Formula; Space group; Case; Theory; Remark; Result
(101) surface of α-cristobalite SiO₂ with a single-silanol density of 4.9 nm⁻²; -; "etch step (*O)SiF3 + CF2(g) → SiF3-CF2-*O (CF2 inserting into the Si-O back bond; once the site has reacted with 2 HF), 1.63 nm² supercell"; HSE06-D3(BJ)//r2SCAN+rVV10 with a CCSD(T) cluster correction; r2SCAN+rVV10 missed its lab check on barriers; "activation barrier (from the adsorbed state) 1.21 eV; transition-state energy (relative to the separated reactants) 0.87 eV; reverse barrier 1.34 eV"
4H-carborundum; No. 186; Si-site Mo (Mo(Si)), neutral defects on silicon k sites in 4H, 2 unpaired spins each, orientationally averaged; PBEsol (partly with r2SCAN force constants) + T-matrix and Boltzmann transport; "the same calculation in r2SCAN missed its lab check; leaves out scattering by the defect's spin or reorientation; rough, as it's largely extrapolated to long waves; from a small supercell, whose images affect the defect strongly"; lattice thermal conductivity at 300 K (1e21 defects/cm³) 55.8 W/(m K)
clean Si(001)-2×1; -; band of the antisymmetric Sn-H stretch of SnH3 bonded to Si (one mode per cell) at the reacting site after the step SnH4(g) → SnH3* + H* (at the two atoms of one dimer (bare Si and bare Si)), 2.4 nm² cell; r2SCAN+rVV10; the product may have lower forms; "harmonic wavenumber 1921 cm-1; anharmonic wavenumber (Morse estimate) 1857 cm-1; harmonic wavenumber with D in place of H 1366 cm-1"
displacement of 3 H₂O from [Cu(H₂O)₆]²⁺(aq) by C₅H₇NO₄²⁻(aq) to form [Cu(C₅H₇NO₄)(H₂O)₃](aq); -; ligand, in any protonation state: L-glutamate; LC-ωPBE-D3(BJ)/SMD//B3LYP-D4 with no outer waters; "the same calculation in ωB97M-V/SMD missed its lab check; the method's mean absolute error on like measurements is 8.8 log units"; log10 of the binding constant at 25 °C 26.3
gas-phase dissociative electron attachment e⁻ + MeNHNH2 → N2H3 + CH3⁻; -; parent molecule: methylhydrazine; ωB97M-V//ωB97X-D3(BJ); not checked against measurements; thermochemical threshold energy at 0 K 2.70 eV
proton dissociation step [Rh(OH)(H₂O)₅]^2+ <=> [Rh(OH)₂(H₂O)₄]^+ + H^+ in water; -; -; PBE0-D3(BJ)/SMD//B3LYP-D4 with 12 explicit outer waters; "the same calculation in ωB97M-V/SMD missed its lab check; the method's mean absolute error on like measurements is 2.2 log units"; pKa at 25 °C 3.4
adsorbed HCN on β-phase Mo₂N(001) with a mixed Mo–N termination; -; -; RPBE//rev-vdW-DF2; the same calculation in rev-vdW-DF2 missed its lab check on binding energies; "harmonic free energy of adsorption at 10 Pa (200 °C) -0.30 eV; harmonic free energy of adsorption at 10 Pa (300 °C) -0.05 eV; harmonic free energy of adsorption at 10 Pa (400 °C) 0.20 eV"
2H-molybdenum(IV) selenide; -; Cl interstitial (Clᵢ); r2SCAN+rVV10; -; "distance from the Cl atom to its nearest neighbour, Se (charge +1) 2.25 Å; distance from the Cl atom to its nearest neighbour, Se (charge -1) 2.71 Å"
the reaction Ti(N(CH3)2)4(g) + 4 SiHCl3(g) → TiSi2(s) + 2 SiCl4(g) + 4 CH3NCH2(g) + 2 H2(g) + 4 HCl(g); -; -; ωB97M-V with measured sublimation enthalpies and rev-vdW-DF2's formation energy of the solid; this method missed its lab check; reaction enthalpy at 298 K 6.70 eV
elementary step HCHO* → CH₂* + O* on the Ru/Si-terminated (110) surface of RuSi in the CsCl structure type; -; -; RPBE//rev-vdW-DF2; -; "activation barrier from the adsorbed reactant 1.07 eV; energy of the transition state relative to the gas-phase reactant 0.72 eV"
a-Ta₂O₅ (4.7 OH/nm²); -; reaction O-H* + RuCp2 → O-Ru(C5H5)* + CpH (RuCp2 = bis(cyclopentadienyl)ruthenium), A = 1.27 nm², P = 10 Pa; transition-state theory on r2SCAN+rVV10; "this method missed its lab check on sticking probabilities; one patch of a glass that a learned potential made; the slab has a lower form"; "log10 of the net rate per site in s⁻¹, ignoring competing reactions (150 °C) -9.9; log10 of the net rate per site in s⁻¹, ignoring competing reactions (250 °C) -7.0; log10 of the net rate per site in s⁻¹, ignoring competing reactions (350 °C) -5.2; log10 of the net rate per site in s⁻¹, ignoring competing reactions (450 °C) -3.9"
an isolated pair of neutral Cr and Pb atoms; -; lowest electronic state found; scalar-relativistic r2SCAN; -; "energy of the next electron configuration found above the lowest (1.4 Å apart) 0.05 eV; energy of the next electron configuration found above the lowest (1.5 Å apart) 0.32 eV; energy of the next electron configuration found above the lowest (1.6 Å apart) 0.93 eV; energy of the next electron configuration found above the lowest (1.8 Å apart) 0.81 eV; energy of the next electron configuration found above the lowest (2 Å apart) 0.58 eV; energy of the next electron configuration found above the lowest (2.2 Å apart) 0.15 eV"
surface-fluorinated α-Al₂O₃(0001) bearing 15.3 bridge-bonded F per nm²; -; "Si atom (in SiH2; bonded to 2 H, and to F and Al of the surface) of reacted SiH2 (turned into FH2Si (with F from the slab, on Al)), surface coverage 0.73 nm⁻²"; r2SCAN ΔSCF on r2SCAN+rVV10 geometries; "not checked against measurements; other products may be lower"; "core-level Si 2p3/2 binding-energy shift (relative to Si bonded to 2 H in gaseous SiH2) -1.76 eV; initial-state part of the Si 2p3/2 shift (relative to Si bonded to 2 H in gaseous SiH2) 0.07 eV; final-state (screening) part of the Si 2p3/2 shift (relative to Si bonded to 2 H in gaseous SiH2) -1.83 eV"
polar orthorhombic zirconium(IV) oxide; -; Zr-site Re (Re(Zr)); DD-RSH-CAM; a further charge may be stable; "highest stable charge 3 e; lowest stable charge -3 e"
pristine rhodium (111) substrate; -; As atom (bonded to 3 Rh of the surface) of reacted AsH3 (split into As (on Rh) and 3 × H (on Rh)), surface coverage 1.01 nm⁻²; r2SCAN+rVV10; other products may be lower; "bond length As-Rh (to the surface) 2.36 Å; height above the adsorbate-free surface's top heavy atom 1.9 Å"
P21/c Hf₀.₅Zr₀.₅O₂ with 6.25% of the cations replaced by Ti; -; epitaxially strained to the (111) plane of the polar phase at +3% biaxial strain, in its own lowest-energy orientation, single Hf₁₅Zr₁₅Ti₂O₆₄ SQS; r2SCAN+rVV10; -; "mean Born effective charge of Ti 5.15 e; mean Born effective charge of Hf 5.23 e; mean Born effective charge of Zr 5.29 e; mean Born effective charge of O -2.63 e"
reaction Mo(PhEt)2* → Mo(cyclo[C(CHCH3)CHCHCHCHCH])(PhEt)* + H* on Mo(321); -; PhEt: ethylbenzene; r2SCAN+rVV10//rev-vdW-DF2; the same calculation in rev-vdW-DF2 missed its lab check; "activation barrier from the adsorbed reactant 0.43 eV; energy of the transition state relative to the gas-phase reactant -5.95 eV"
GaEt3 adsorbed on bare TiN(111), ending in Ti; -; undissociated, 1.08 molecules/nm²; rev-vdW-DF2; "the same calculation in r2SCAN+rVV10 missed its lab check; at best metastable, as a reacted form is lower in r2SCAN+rVV10"; adsorption energy (negative if bound) -2.44 eV
Si₀.₅Ge₀.₅(100)-(2×1):H with one H per dimer atom; -; "C atom (in C4H12HfO4; bonded to 3 H and O; C-O 1.46 Å) of reacted Hf(OMe)4 (inserted into a surface Ge-Si bond), surface coverage 0.82 nm⁻²"; r2SCAN+rVV10; "one random arrangement of the alloy; other products may be lower"; "bond length C-H 1.09 Å; height above the adsorbate-free surface's top heavy atom 2.6 Å"
AlN in the amorphous state; -; reaction Al-N + H2O → Al-OH + H-N of one molecule with one Al-N bond, at one 1.83 Å bond picked as typical, with the attacked Al bonded to 4 N, and the leaving N to 4 Al at angles of 104°, 108° and 114° to the bond, before the molecule comes; r2SCAN+rVV10; a learned potential made the glass; "Bader charge of the attacked Al 2.39 e; Bader charge of the leaving N -2.40 e"
InGaZnO4 (R3m) with Ta on 25% of the In sites (3.1×10²¹ cm⁻³); -; crystal with Ga and Zn in separate layers, periodic array of neutral dopants, at the undoped r2SCAN lattice, no spin-orbit coupling; TASK on r2SCAN geometries; "not checked against measurements; one dopant per cell can't show mixed charge states; dopant states pin the Fermi level, so the carrier count is an estimate"; number of free electrons per dopant 0.79
[Ta(H₂NSO₃)(OH)₄(H₂O)] (solvent: water); -; "distorted octahedral, singlet, ligand bound by 1 sulfuryl O; ligand, in any protonation state: sulfamate"; B3LYP-D4/C-PCM with no outer waters; -; "O-H bond length of the most positive H 0.972 Å; zero-point energy 307.4 kJ/mol; coordination number of Ta 6"
an isolated pair of neutral P and Cd atoms; -; lowest electronic state found, head-on collision, by centre-of-mass energy; scalar-relativistic ωB97M-V; not checked against measurements; "distance of closest approach (at 1000 eV) 0.551 Å; distance of closest approach (at 3000 eV) 0.3748 Å"
clean Ge(001)-2×1, strained by −3.0% in its plane; -; reaction SiH3CH3(g) → SiH2CH3* + H* (dissociative adsorption) at the two atoms of one dimer (bare Ge and bare Ge), 2.41 nm² cell; rev-vdW-DF2//r2SCAN+rVV10; r2SCAN+rVV10 missed its lab check on barriers; "activation barrier (from the adsorbed state) 0.78 eV; transition-state energy (relative to the separated reactants) 0.38 eV; reverse barrier 1.59 eV; overall barrier (largest rise from any state to a later one) 0.78 eV"